Simulation summary

CuPb4S4Se4 (R3m, #160), +2.4% (0001) biaxial strain, out-of-plane dimension fixed | PBE+D3 | calculated energy gap 0.00 eV
Sr2SeSO6 (Pm) | HSE06@PBE | calculated energy gap 5.21 eV